First-principles data

Task: estimate the rev-vdW-DF2 result for solid Os(C9H5F3N3)2(CO)2 (C9H5F3N3 has SMILES FC(F)(F)c1cc(-c2ccccn2)[n-]n1) (molecular crystal, space group P2/c, 4 formula units per primitive cell, an ordered model of a disordered crystal) (remark: this method missed its lab check on differences between like compounds).
Answer: ΔZPE of sublimation -3.3 kJ mol⁻¹

Q: What does rev-vdW-DF2 give for solid Ti(C5H4tBu)(C5H7N2)Cl2 (C5H7N2 has SMILES Cc1cc(C)[n-]n1) (molecular crystal, space group P-1, 2 formula units per primitive cell) (remark: this method missed its lab check on differences between like compounds)?
A: The ΔZPE of sublimation is -4.4 kJ mol⁻¹.